According to rev-vdW-DF2//r2SCAN+rVV10, SiH₄ on the unhydrogenated diamond(100) (2×1) surface with symmetric C–C dimers (molecularly adsorbed at 0.99 per nm²) (remark: the same calculation in r2SCAN+rVV10 missed its lab check; at best metastable, as a reacted form is lower in r2SCAN+rVV10) has an energy of adsorption, negative when adsorption is favorable of -0.24 eV.
According to r2SCAN ΔSCF on r2SCAN+rVV10 geometries, an O atom (bonded to H and C; donating an H bond to O) of intact adsorbed acetylacetone (enol) on bare Co(0001) (coverage 1.19 per nm²) (remark: not checked against measurements) has a core-level O 1s binding-energy shift (relative to O bonded to H and C in gaseous Hacac, after adding the adsorbate-free surface's work function) of -1.36 eV, an initial-state part of the O 1s shift (relative to O bonded to H and C in gaseous Hacac, after adding the adsorbate-free surface's work function) of 1.16 eV and a final-state (screening) part of the O 1s shift (relative to O bonded to H and C in gaseous Hacac, after adding the adsorbate-free surface's work function) of -2.52 eV.
At the r²SCAN level, Th at the coincidence interface of Ir(111) with N-terminated WC-type TaN(0001) (one solute atom per 1.02 nm², matched at 16:13 surface cells, rotated by 13.9°, TaN strained by 2.7% and 2.7%) (remark: not checked against measurements; an idealized interface, with no sites tried inside the TaN; the fracture surfaces are metastable) shows a surface segregation energy E_seg^surf relative to substitution in bulk Ir, solute on the Ir fracture surface (negative if bound) of -5.57 eV.
At the TASK on r2SCAN+rVV10 geometries level, a shorted capacitor of polar (Pca21) Hf0.5Zr0.5O2 (001) on Ti-ended TiN(111) and under W(110) (8 cation planes thick, ordered alloy, rock-salt TiN and bcc W strained to fit the film, abrupt single-domain model, polarization counted from cubic fluorite) (remark: not checked against measurements; such voltages were far off in lab checks, mostly with the wrong sign) shows a V_bi at D = 0 (top electron barrier minus bottom) of 0.95 V.